DFT results

According to a search for hops corrected in HSE06 (with a learned potential, which alone relaxed some or all structures), CaF4Rb2 [I4/mmm] has a HSE06 migration energy for three-dimensional vacancy-mediated F diffusion of 0.722 eV.

At the a search for hops corrected in HSE06 (with a learned potential, which alone relaxed some or all structures) level, F6LiSb [R-3] (remark: here with no correction for the supercell's size) shows a HSE06 migration energy for three-dimensional vacancy-mediated F diffusion of 0.57 eV.

At the a search for hops corrected in HSE06 (with a learned potential, which alone relaxed some or all structures) level, CaCuF4 [I4/mcm] (ion: F, by: vacancy, directions: 3) shows a HSE06 migration energy for three-dimensional vacancy-mediated F diffusion of 0.79 eV.

At the a search for hops corrected in HSE06 (with a learned potential, which alone relaxed some or all structures) level, F6MgSn [R-3] shows a HSE06 migration energy for three-dimensional vacancy-mediated F diffusion of 1.234 eV.

At the a search for hops corrected in HSE06 (with a learned potential, which alone relaxed some or all structures) level, scheelite F4LiY (ion: F, by: vacancy, directions: 3) shows a HSE06 migration energy for three-dimensional vacancy-mediated F diffusion of 0.45 eV.

According to a search for hops corrected in HSE06 (with a learned potential, which alone relaxed some or all structures), F6FeMg2 [P4_2/mnm] has a HSE06 migration energy for three-dimensional vacancy-mediated F diffusion of 0.657 eV.

According to a search for hops corrected in HSE06 (with a learned potential, which alone relaxed some or all structures), F6SiSr [R-3m] has a HSE06 migration energy for three-dimensional vacancy-mediated F diffusion of 0.945 eV.

According to a search for hops corrected in HSE06 (with a learned potential, which alone relaxed some or all structures), BaFeF4 [Cmc21] (remark: here with no correction for the supercell's size) has a HSE06 migration energy for three-dimensional vacancy-mediated F diffusion of 0.553 eV.